First-principles data

PBEsol run on foordite Nb₂SnO₆ finished: lowest q = 0 optical phonon frequency ν_opt (minus sign if imaginary) = 62.39 cm-1, orientationally averaged electronic relative permittivity ε_r,∞ = 6.983, direction-averaged n(0) = 2.643
PBEsol run on YKS₂ [P3̄m1], on the lattice of KBiS2 finished: lowest q = 0 optical phonon frequency ν_opt (minus sign if imaginary) = 69.47 cm-1, orientationally averaged electronic relative permittivity ε_r,∞ = 4.803, direction-averaged n(0) = 2.192, birefringence (n_e − n_o) = -0.289
HSE06 run on cubic ZrMnF₆, +1% biaxial strain in the (001) plane (remark: doubtful: two programs disagree under PBEsol) finished: lowest q = 0 optical phonon frequency ν_opt (minus sign if imaginary) = 44.43 cm-1
r2SCAN run on KBaSeCl [P4/mmm] finished: lowest q = 0 optical phonon frequency ν_opt (minus sign if imaginary) = 60.72 cm-1, direction-averaged lattice contribution to the thermal conductivity at 300 K = 3.761 W m⁻¹ K⁻¹, lattice thermal conductivity κ_⊥ (normal to c) at 300 K = 4.081 W m⁻¹ K⁻¹, orientation-averaged phonon thermal conductivity at 300 K for isotopically pure material = 3.811 W m⁻¹ K⁻¹
PBEsol run on ordered In₀.₆Al₀.₄P₀.₈As₀.₂ [Imm2] finished: lowest q = 0 optical phonon frequency ν_opt (minus sign if imaginary) = 51.42 cm-1
r2SCAN run on Be₂Cd₃S₄Se [R3m] finished: lowest q = 0 optical phonon frequency ν_opt (minus sign if imaginary) = 22.06 cm-1
PBEsol run on ZnAg₂GeTe₄ [I4̄] finished: lowest q = 0 optical phonon frequency ν_opt (minus sign if imaginary) = 28.56 cm-1
HSE06 run on CuCa₄ [Pm3̄m] finished: lowest q = 0 optical phonon frequency ν_opt (minus sign if imaginary) = 58.79 cm-1
GFN1-xTB (tight binding) run on ordered Sn₀.₆Si₀.₄ [I4₁/amd] finished: lowest q = 0 optical phonon frequency ν_opt (minus sign if imaginary) = 19.18 cm-1
PET-OMAD-S (machine-learned potential) run on ordered In₀.₂₅Ga₀.₇₅As₀.₅Sb₀.₅ [Amm2], at 2 GPa finished: lowest q = 0 optical phonon frequency ν_opt (minus sign if imaginary) = 34.25 cm-1
r2SCAN run on Hg₂ZnTe₃ [I4̄m2] finished: lowest q = 0 optical phonon frequency ν_opt (minus sign if imaginary) = 18.78 cm-1, direction-averaged lattice contribution to the thermal conductivity at 300 K = 1.107 W m⁻¹ K⁻¹, lattice thermal conductivity κ_⊥ (normal to c) at 300 K = 1.308 W m⁻¹ K⁻¹, orientation-averaged phonon thermal conductivity at 300 K for isotopically pure material = 1.114 W m⁻¹ K⁻¹
r2SCAN+D4 run on MgCs₂I₃Cl [Immm] finished: lowest q = 0 optical phonon frequency ν_opt (minus sign if imaginary) = 27.20 cm-1, orientationally averaged electronic relative permittivity ε_r,∞ = 3.113, direction-averaged n(0) = 1.764